DFT results

| formula | space group | case | functional | remark | substitutional energy [eV] |
|---|---|---|---|---|---|
| Ti3Pd5 | #123 | Cd_Ti center (next to 10 Pd and 4 Ti), 1 of 12 replaced | PBEsol | - | 1.34 |
| Ag5Se4 | #87 | Cu_Ag center (6-fold site), 1 of 15 replaced | HSE06 | doubtful: it includes the strain energy of another functional's geometry | -0.19 |
| CaCu2O3 | #59 | Ga_Cu center, 1 of 16 replaced | PBEsol | doubtful | -2.14 |
| NbNi2Al | #194 | Ga_Al center, 1 of 8 replaced | LDA | doubtful: it includes the strain energy of another functional's geometry | 0.30 |
| AgCu4Bi | #216 | Mg_Ag center, 1 of 4 replaced | HSE06 | - | -0.67 |
| Ca3BSbO3 | P63/mmc | Ge substituting for B, 1 in 6 | PBEsol | - | 3.85 |
| TiNi3Si8 | R-3m | Co substituting for Ni (site 2 of 2), 1 in 12 | MS0 | doubtful: it includes the strain energy of another functional's geometry | -0.73 |
| Ge3Bi2S6 | #8 | Cl_S center (site 3 of 6), 1 of 18 replaced | r2SCAN+rVV10 | - | -0.22 |